Simulation summary

Crystal	Symmetry	System	Functional	Remark	E_f [eV]
CrNi₃	P4/mmm, no. 123	neutral Cr antisite on the Ni site (next to 12 Ni), 36-atom cell, Cr-rich growth conditions	DFT-r2SCAN	doubtful	-1.55